First-principles data

ferroelectric orthorhombic HfO₂, silicon–carbon defect pair (Si_Hf–C_O), charge +1, spin 1/2, on the O site with 4 Hf at a mean 2.18 Å, about C1 symmetry, nucleus: Hf with 7 O at 2.01 to 2.36 Å, 3.23 Å from the atom with the most spin
functional: DD-PBE0 on HSE06 geometries
remark: the electron may be partly the host's own; the isotropic part lacks core polarization
¹⁷⁷Hf isotropic hyperfine parameter a_iso: 13.7 MHz
¹⁷⁷Hf dipolar HFC A_dip (A∥ = A_iso + 2A_dip): 1.80 MHz